Computed values

Compound  Space group  Theory  Result  observed
NiSn₂F₆  #15  r²SCAN+U  E_form -2.3 eV/atom  -
Sr₅Al₅Bi  #187  r2SCAN  small-sphere absorption in water over the 400–700 nm range 16 μm²/μm³; small-sphere absorption in water over the 700–1350 nm range 4.0 μm²/μm³  -
La2GeSi  Amm2  r2SCAN  net magnetic moment μ 0.0 μ_B/atom  -
zinc thioaluminate  #121  r2SCAN  calculated bandgap energy 3.5 eV  ZnAl2S4 (layered hexagonal): band gap = 4.36 eV
K₁₇Fe₅O₁₆  #8  r²SCAN+U  calculated lowest direct bandgap 2.49 eV  -
EuAu₂Ge₂  #139  r2SCAN  Eu 5d partial density of states at the Fermi level per eV per Eu atom 0.35; Eu 4f partial density of states at the Fermi level per eV per Eu atom 0.74; Au 5d partial density of states at the Fermi level per eV per Au atom 0.097; Ge 4s partial density of states at the Fermi level per eV per Ge atom 0.049; Ge 4p partial density of states at the Fermi level per eV per Ge atom 0.31  -
Mg2NiGe  P63/mmc  r2SCAN  reflectivity for light of wavelength 450 nm 52 %; reflectivity for light of wavelength 550 nm 52 %; reflectivity for light of wavelength 633 nm 52 %; reflectivity for light of wavelength 650 nm 50 %  -
Mg₁₃Ga₁₆  #217  r2SCAN  real permittivity ε′ at 633 nm -39; imaginary permittivity ε″ at 633 nm 36  -